Within DFT-r2SCAN, a Zn atom (bonded to 3 O; to 4 O without the defect; 2.50 Å from the defect) at an O vacancy holding two H (charge 0; as two H on metals; the missing O was bonded to 2 In and 1 Zn; nearest metals In at 2.1 Å, In at 2.5 Å, Zn at 2.5 Å, Zn at 2.6 Å and Zn at 3.7 Å) in underdense amorphous InGaZnO4 of density 4.75 g/cm³ (remark: such values missed their lab check; a learned potential made the glass) is found to have an electric quadrupole interaction constant C_Q(⁶⁷Zn) of 57.4 MHz and an EFG asymmetry parameter η of 0.29.
A Zn atom (bonded to 4 O at 1.91 to 1.99 Å) in amorphous mixed oxide of indium, gallium and zinc in the atomic proportions 1:3:6 (defect-free, melt-quenched sample 2) was studied in LAK on r2SCAN geometries (remark: such values missed their lab check; a learned potential made the glass), where its electric quadrupole interaction constant C_Q(⁶⁷Zn) equals -14.1 MHz.
Within HSE06 on r2SCAN geometries, a Zn atom (bonded to 4 O at 1.92 to 2.11 Å) in amorphous mixed oxide of indium, gallium and zinc in the atomic proportions 4:2:3 (defect-free, melt-quenched sample 4) (remark: such values missed their lab check; a learned potential made the glass) is found to have an electric quadrupole interaction constant C_Q(⁶⁷Zn) of -26.0 MHz.
A Zn atom (bonded to 4 O; 2.89 Å from the defect) at interstitial H (charge -1; as a hydroxyl; nearest metals Zn at 2.4 Å, Zn at 2.5 Å, In at 2.7 Å, Zn at 2.9 Å and Zn at 3.3 Å) in amorphous mixed oxide of indium, gallium and zinc in the atomic proportions 5:1:6 was studied in HSE06 on r2SCAN geometries (remark: such values missed their lab check; a learned potential made the glass; it may ionize in a larger cell; metals trap two of the electrons, and in HSE06 such forms are almost never as stable as charge +1), where its electric quadrupole interaction constant C_Q(⁶⁷Zn) equals 10.8 MHz.